Simulation summary

Task: estimate the r²SCAN result for Li5AuO4 [Fddd].
Answer: net magnetization 0.00 Bohr magnetons per atom

Task: estimate the r²SCAN result for sodium nickel fluoride (NaNiF₄) [Cmc2₁, #36] (remark: the magnetic order is undecided).
Answer: net magnetization 0.17 Bohr magnetons per atom

Task: estimate the r2SCAN+rVV10 result for NdSmN2 [R-3m] (remark: 4f moments left out).
Answer: net magnetization 0.00 Bohr magnetons per atom

Task: estimate the r²SCAN result for Pd2Cu [Immm].
Answer: net magnetization 0.00 Bohr magnetons per atom

Q: What does r2SCAN+rVV10 give for BLi₅O₄ [Cmcm, #63]?
A: The net magnetization is 0.00 Bohr magnetons per atom.

Task: estimate the r2SCAN+U result for palladium vanadium fluoride (PdVF₇) [Cm, #8].
Answer: net magnetization 0.00 Bohr magnetons per atom

Q: What does r2SCAN+rVV10 give for In(OH)₂F·H₂O [Pc, #7]?
A: The net magnetization is 0.00 Bohr magnetons per atom.

Q: What does r2SCAN+U give for lanthanum magnesium nickel oxide (La₂MgNiO₆) [C2/m, #12]?
A: The net magnetization is 0.00 Bohr magnetons per atom.

Task: estimate the r²SCAN result for ScFe2Si2 [Pbcm].
Answer: net magnetization 0.00 Bohr magnetons per atom

Q: What does HSEsol give for Sn5S2I6 [C2/m]?
A: The net magnetization is 0.00 Bohr magnetons per atom.

Task: estimate the HSE06 result for BKO₄Si [Cm, #8].
Answer: net magnetization 0.00 Bohr magnetons per atom

Task: estimate the r²SCAN result for manganese gallium arsenide (Mn₃GaAs₂) [Cmcm, #63] (remark: the magnetic order is undecided).
Answer: net magnetization 0.00 Bohr magnetons per atom

Q: What does r²SCAN give for the Cs-Au-Sn compound Cs₂AuSn₂ [I4̄, #82]?
A: The net magnetization is 0.00 Bohr magnetons per atom.

Task: estimate the r²SCAN result for F₃O₃TaZr [R3, #146].
Answer: net magnetization 0.00 Bohr magnetons per atom

Task: estimate the HSE06 result for lithium copper sulfide (Li₅CuS₃) [Imm2, #44].
Answer: net magnetization 0.00 Bohr magnetons per atom

Task: estimate the r²SCAN result for monoclinic cupric fluoride.
Answer: net magnetization 0.00 Bohr magnetons per atom

Q: What does r²SCAN give for M-fergusonite erbium niobate (remark: 4f moments left out)?
A: The net magnetization is 0.00 Bohr magnetons per atom.

Task: estimate the GGA-PBE result for cesium thallium iodide (CsTlI₄) [P6₂22, #180].
Answer: net magnetization 0.00 Bohr magnetons per atom

Task: estimate the GGA-PBE result for sodium tantalum hydride (NaTa₂H₇) [Cmcm, #63].
Answer: net magnetization 0.00 Bohr magnetons per atom

Q: What does r²SCAN give for cubic distrontium silicide [Fm3̄m, #225]?
A: The net magnetization is 0.00 Bohr magnetons per atom.

Q: What does r²SCAN give for BaAl2Si2 [Pnma]?
A: The net magnetization is 0.00 Bohr magnetons per atom.

Q: What does r²SCAN give for CrO2 [Pa-3]?
A: The net magnetization is 0.67 Bohr magnetons per atom.
When CrO2 (tetragonal, P42/mnm) is measured, the saturation moment per atom is 0.667 μB (low temperature).

Q: What does r2SCAN+U give for sodium barium iron oxide (NaBaFe₂O₆) [R3̄m, #166]?
A: The net magnetization is 0.40 Bohr magnetons per atom.

Task: estimate the r2SCAN+rVV10 result for the Ca-Mg compound Ca₃Mg₂ [R3̄m, #166].
Answer: net magnetization 0.00 Bohr magnetons per atom

Task: estimate the r²SCAN result for Pd(BF4)F [P21].
Answer: net magnetization 0.00 Bohr magnetons per atom

Q: What does r2SCAN+D3 give for magnesium dihydroxide [Pmn2₁, #31]?
A: The net magnetization is 0.00 Bohr magnetons per atom.

Task: estimate the r²SCAN result for sodium manganese arsenide (NaMn₂As₂) [I4/mmm, #139].
Answer: net magnetization 0.00 Bohr magnetons per atom

Task: estimate the GGA-PBE result for antimony(III) oxyfluoride [C222, #21].
Answer: net magnetization 0.00 Bohr magnetons per atom

Q: What does r²SCAN give for barium platinum antimonide (BaPtSb) [Pnma, #62]?
A: The net magnetization is 0.00 Bohr magnetons per atom.

Task: estimate the r²SCAN result for Mn3Pd3P2 [P-62m].
Answer: net magnetization 1.54 Bohr magnetons per atom

Task: estimate the vdW-DF3-opt2 result for hexagonal Ge2Sb2Te5 [P-3m1].
Answer: net magnetization 0.00 Bohr magnetons per atom

Q: What does r²SCAN give for lithium calcium nitride (LiCaN) [P6̄2m, #189]?
A: The net magnetization is 0.00 Bohr magnetons per atom.